Ca3YLu2Ni6 (space group Cmmm, #65) | DFT-LDA (remark: doubtful: it includes the strain energy of another functional's geometry) | E_f: -0.24 eV atom⁻¹
In3GaAsSb3 (space group R3m) | DFT-LDA | E_f: -0.12 eV atom⁻¹
NbTiMo4 (space group Cmm2, #35) | PET-OMAD-S (machine-learned potential) | lowest optical phonon frequency at Γ (imaginary shown as negative): 66.17 cm⁻¹
molybdenum dinitride (space group P6_3/mmc, #194), under uniaxial strain of +1.2% in the [11-20] direction | r2SCAN meta-GGA | length of lattice vector a: 2.916 angstrom | cell length c: 7.712 angstrom | mass density: 7.191 g/cm^3 | average nearest-neighbor distance: 1.616 angstrom | shortest N nearest-neighbour distance: 1.382 angstrom | d_max from N to its first coordination shell: 1.382 angstrom
ZrTi2CuIn2 (space group I4/mmm, #139) | DFT (PBEsol) (remark: without LO-TO splitting) | top zone-centre optical mode: 254 cm⁻¹
CGe8Si3 (space group P3m1, #156) | HSE06 hybrid DFT | calculated band gap: 0.00 eV
CaMo2O4 (space group I4_1/amd, #141) | rSCAN | highest spin moment of any atom: 2.182 μB
ordered Ag2Te0.5Se0.5 (space group P4mm, #99) | MACE-MPA-0+D3(BJ) (machine-learned potential) | E_f: 0.03 eV atom⁻¹
barium nickel trioxide (space group P6_3mc, #186), under uniaxial strain of +1.5% in the [11-20] direction | optB88-vdW (remark: doubtful) | E(ε) − E(0): 1.353 meV atom⁻¹ | longitudinal stress in uniaxial tension (+) or compression (−): 2.147 GPa
Hg2ZnSeTe2 (space group Imm2, #44) | DFT (PBEsol) | shear modulus (VRH average): 16.41 GPa | Hill-averaged Young's modulus: 44.16 GPa | VRH Poisson's ratio: 0.345 | polycrystalline longitudinal elastic wave velocity vl: 3.077 km/s | vt (polycrystal): 1.495 km/s | θD^el: 160.6 K
Ti2FeIr2PdAl2 (space group P-4m2, #115), (001)-plane biaxial strain: +2% | PBEsol+DMFT | calculated band gap: 0.00 eV
α-germanium(IV) nitride, under uniaxial strain of +2.4% in the [11-20] direction | r2SCAN meta-GGA | average strain perpendicular to the loading direction: -0.633 %
B2 TiCo (space group Pm-3m, #221), biaxially strained by +3% in the (110) plane, cell otherwise fixed | PET-OMat-S (machine-learned potential) (remark: without LO-TO splitting) | top zone-centre optical mode: 200 cm⁻¹
AlB4N5 (space group Imm2, #44) | PET-OMat-S (machine-learned potential) | shear modulus (VRH average): 255.0 GPa | Hill-averaged Young's modulus: 600.1 GPa | VRH Poisson's ratio: 0.176 | HV (empirical estimate): 38.51 GPa | polycrystalline longitudinal elastic wave velocity vl: 13.76 km/s | vt (polycrystal): 8.623 km/s
HfMoSi (space group P-62m) | r2SCAN meta-GGA | volume per atom: 16.4 Å³/atom
Ba4Tl3InBi2As2 (space group Cm, #8) | r2SCAN meta-GGA | E_f: -0.81 eV atom⁻¹